Calculated properties

Calculations on the (1 0 0) face of AgHfO(PO₄) (C2/c) (top layer O, then O and AgHfOP, from the bulk band edges) with r2SCAN yield an ionization potential of 6.50 eV.